Nb2PdSe4S2 [C2/m, monoclinic] by r²SCAN+rVV10 => unscreened plasma energy of free electrons 1.91 eV, least unscreened plasma energy over polarisations 0.35 eV, lowest plasmon 20.28 eV, sunlight absorbed by an opaque piece 63 %, daylight through a 10 nm film 36 %, width of hyperbolic range 0.32 eV
Sr3Sn2Si2 [Immm, orthorhombic] by r²SCAN => unscreened plasma energy of free electrons 3.27 eV, least unscreened plasma energy over polarisations 2.35 eV, lowest plasmon 12.10 eV, sunlight absorbed by an opaque piece 57 %, daylight through a 10 nm film 44 %, width of hyperbolic range 0.00 eV
Mg5Si3 [P4/ncc, tetragonal] by r²SCAN => unscreened plasma energy of free electrons 3.12 eV, least unscreened plasma energy over polarisations 2.14 eV, lowest plasmon 14.21 eV, sunlight absorbed by an opaque piece 44 %, daylight through a 10 nm film 15 %, width of hyperbolic range 0.00 eV
Mg2RhCu2 [R-3m, rhombohedral] by r²SCAN => unscreened plasma energy of free electrons 5.81 eV, lowest plasmon 13.00 eV, plasmonic quality −ε1/ε2 at 633 nm 0.76, sunlight absorbed by an opaque piece 34 %, daylight through a 10 nm film 32 %, width of hyperbolic range 0.00 eV
Zr8Al [I4/mmm, tetragonal] by r²SCAN => unscreened plasma energy of free electrons 3.07 eV, lowest plasmon 16.21 eV, plasmonic quality −ε1/ε2 at 633 nm 0.29, sunlight absorbed by an opaque piece 36 %, daylight through a 10 nm film 24 %, width of hyperbolic range 0.00 eV
SrInSn2 [P4/mmm, tetragonal] by r²SCAN => unscreened plasma energy of free electrons 6.28 eV, least unscreened plasma energy over polarisations 3.42 eV, lowest plasmon 11.63 eV, plasmonic quality −ε1/ε2 at 633 nm 0.03, sunlight absorbed by an opaque piece 30 %, daylight through a 10 nm film 16 %
La3CrC3 [Cmcm] by r²SCAN => unscreened plasma energy of free electrons 2.45 eV, least unscreened plasma energy over polarisations 1.78 eV, lowest plasmon 11.88 eV, sunlight absorbed by an opaque piece 57 %, daylight through a 10 nm film 33 %, width of hyperbolic range 0.06 eV
Ag5Zn2Al2 [P-1] by r²SCAN => unscreened plasma energy of free electrons 6.68 eV, least unscreened plasma energy over polarisations 6.37 eV, lowest plasmon 9.66 eV, plasmonic quality −ε1/ε2 at 633 nm 0.66, sunlight absorbed by an opaque piece 25 %, daylight through a 10 nm film 22 %
La4Ni3Si [Pmm2, orthorhombic] by r²SCAN => unscreened plasma energy of free electrons 2.50 eV, least unscreened plasma energy over polarisations 2.14 eV, lowest plasmon 11.88 eV, sunlight absorbed by an opaque piece 43 %, daylight through a 10 nm film 22 %, width of hyperbolic range 0.00 eV
A15 Zr3Hg by r²SCAN => unscreened plasma energy of free electrons 3.52 eV, lowest plasmon 15.71 eV, plasmonic quality −ε1/ε2 at 633 nm 0.65, sunlight absorbed by an opaque piece 33 %, daylight through a 10 nm film 22 %, mean interband ε2 from 800 to 2500 nm 61
TlAg5Te4 [Immm, orthorhombic] by r²SCAN+rVV10 => unscreened plasma energy of free electrons 2.81 eV, least unscreened plasma energy over polarisations 1.62 eV, lowest plasmon 12.68 eV, sunlight absorbed by an opaque piece 60 %, daylight through a 10 nm film 55 %, width of hyperbolic range 0.00 eV
HoGa3 [P63/mmc, hexagonal] by r²SCAN => unscreened plasma energy of free electrons 3.90 eV, least unscreened plasma energy over polarisations 3.58 eV, lowest plasmon 14.35 eV, plasmonic quality −ε1/ε2 at 633 nm 0.42, sunlight absorbed by an opaque piece 29 %, daylight through a 10 nm film 13 %
W2MnFe3 [P63/mmc] by r²SCAN => unscreened plasma energy of free electrons 3.08 eV, least unscreened plasma energy over polarisations 2.74 eV, lowest plasmon 21.95 eV, plasmonic quality −ε1/ε2 at 633 nm 0.12, sunlight absorbed by an opaque piece 37 %, daylight through a 10 nm film 15 %
Ni3PdGa3Al [R3] by r²SCAN => unscreened plasma energy of free electrons 3.43 eV, least unscreened plasma energy over polarisations 3.18 eV, lowest plasmon 17.45 eV, sunlight absorbed by an opaque piece 44 %, daylight through a 10 nm film 21 %, width of hyperbolic range 0.00 eV
TaRh2Au [P4/mmm] by r²SCAN => unscreened plasma energy of free electrons 2.79 eV, least unscreened plasma energy over polarisations 2.47 eV, lowest plasmon 13.22 eV, sunlight absorbed by an opaque piece 41 %, daylight through a 10 nm film 10 %, width of hyperbolic range 0.00 eV
Ta3WMo2 [P4/mmm, tetragonal] by r²SCAN => unscreened plasma energy of free electrons 7.60 eV, least unscreened plasma energy over polarisations 7.08 eV, lowest plasmon 14.95 eV, plasmonic quality −ε1/ε2 at 633 nm 0.20, sunlight absorbed by an opaque piece 34 %, daylight through a 10 nm film 27 %
SrCrC [P4/nmm] by r²SCAN+rVV10 => unscreened plasma energy of free electrons 2.17 eV, least unscreened plasma energy over polarisations 0.68 eV, lowest plasmon 10.89 eV, sunlight absorbed by an opaque piece 59 %, daylight through a 10 nm film 52 %, width of hyperbolic range 0.00 eV
YNiZn [Pnma, orthorhombic] by r²SCAN => unscreened plasma energy of free electrons 3.88 eV, least unscreened plasma energy over polarisations 2.52 eV, lowest plasmon 13.78 eV, plasmonic quality −ε1/ε2 at 633 nm 0.20, sunlight absorbed by an opaque piece 37 %, daylight through a 10 nm film 23 %
Ta10SeS3 [P4mm, tetragonal] by r²SCAN+rVV10 => unscreened plasma energy of free electrons 3.35 eV, least unscreened plasma energy over polarisations 2.18 eV, lowest plasmon 22.25 eV, plasmonic quality −ε1/ε2 at 633 nm 0.01, sunlight absorbed by an opaque piece 43 %, daylight through a 10 nm film 25 %
TaNiRuRh [Pmmm] by r²SCAN => unscreened plasma energy of free electrons 5.09 eV, least unscreened plasma energy over polarisations 4.28 eV, lowest plasmon 9.80 eV, sunlight absorbed by an opaque piece 38 %, daylight through a 10 nm film 9 %, width of hyperbolic range 0.00 eV
Sr2MgPd4Ge3 [P-4m2, tetragonal] by r²SCAN => unscreened plasma energy of free electrons 4.51 eV, least unscreened plasma energy over polarisations 3.68 eV, lowest plasmon 12.75 eV, plasmonic quality −ε1/ε2 at 633 nm 0.79, sunlight absorbed by an opaque piece 35 %, daylight through a 10 nm film 44 %
YMg4Au2 [P42/mnm, tetragonal] by r²SCAN => unscreened plasma energy of free electrons 4.62 eV, least unscreened plasma energy over polarisations 4.07 eV, lowest plasmon 11.49 eV, plasmonic quality −ε1/ε2 at 633 nm 1.2, sunlight absorbed by an opaque piece 27 %, daylight through a 10 nm film 32 %
HfIrAl [Cmcm, orthorhombic] by r²SCAN => unscreened plasma energy of free electrons 4.23 eV, least unscreened plasma energy over polarisations 3.92 eV, lowest plasmon 19.03 eV, sunlight absorbed by an opaque piece 47 %, daylight through a 10 nm film 31 %, width of hyperbolic range 0.00 eV
ZrAuZn [Immm] by r²SCAN => unscreened plasma energy of free electrons 5.11 eV, least unscreened plasma energy over polarisations 3.30 eV, lowest plasmon 13.92 eV, plasmonic quality −ε1/ε2 at 633 nm 0.26, sunlight absorbed by an opaque piece 38 %, daylight through a 10 nm film 22 %
Y2RhAu [Amm2, orthorhombic] by r²SCAN => unscreened plasma energy of free electrons 4.18 eV, least unscreened plasma energy over polarisations 3.38 eV, lowest plasmon 12.00 eV, plasmonic quality −ε1/ε2 at 633 nm 0.09, sunlight absorbed by an opaque piece 41 %, daylight through a 10 nm film 27 %
La3Ga [P21/m, monoclinic] by r²SCAN => unscreened plasma energy of free electrons 3.11 eV, least unscreened plasma energy over polarisations 2.57 eV, lowest plasmon 9.82 eV, plasmonic quality −ε1/ε2 at 633 nm 0.37, sunlight absorbed by an opaque piece 33 %, daylight through a 10 nm film 18 %
Sn4AsSeS2 [P2/m, monoclinic] by r²SCAN+rVV10 => unscreened plasma energy of free electrons 4.34 eV, least unscreened plasma energy over polarisations 3.98 eV, lowest plasmon 16.05 eV, sunlight absorbed by an opaque piece 43 %, daylight through a 10 nm film 10 %, width of hyperbolic range 0.00 eV
HfNbMn4 [F-43m, cubic] by r²SCAN => unscreened plasma energy of free electrons 1.04 eV, lowest plasmon 8.58 eV, sunlight absorbed by an opaque piece 42 %, daylight through a 10 nm film 20 %, mean interband ε2 from 800 to 2500 nm 46
Nb2V3Ni [P63/mmc] by r²SCAN => unscreened plasma energy of free electrons 3.27 eV, least unscreened plasma energy over polarisations 3.06 eV, lowest plasmon 9.81 eV, sunlight absorbed by an opaque piece 37 %, daylight through a 10 nm film 14 %, width of hyperbolic range 0.00 eV
LaNi3Pd2 [P6/mmm] by r²SCAN => unscreened plasma energy of free electrons 4.08 eV, least unscreened plasma energy over polarisations 3.89 eV, lowest plasmon 8.58 eV, plasmonic quality −ε1/ε2 at 633 nm 0.12, sunlight absorbed by an opaque piece 39 %, daylight through a 10 nm film 22 %
SrMg2AuZn [I4mm, tetragonal] by r²SCAN => unscreened plasma energy of free electrons 5.93 eV, least unscreened plasma energy over polarisations 5.85 eV, lowest plasmon 9.38 eV, plasmonic quality −ε1/ε2 at 633 nm 1.3, sunlight absorbed by an opaque piece 24 %, daylight through a 10 nm film 35 %
Hf6ZnSe2 [P-62m, hexagonal] by r²SCAN => unscreened plasma energy of free electrons 2.38 eV, least unscreened plasma energy over polarisations 2.29 eV, lowest plasmon 19.30 eV, plasmonic quality −ε1/ε2 at 633 nm 0.07, sunlight absorbed by an opaque piece 42 %, daylight through a 10 nm film 20 %